{"compound": "Cu₂GeS₂Te", "space_group": "Imm2, no. 44", "system": "ε_[010] = -1%, uniaxial", "method": "DFT (PBEsol)", "energy relative to the unstrained structure [meV per atom]": 0.624, "uniaxial stress (tension positive) [GPa]": -0.985}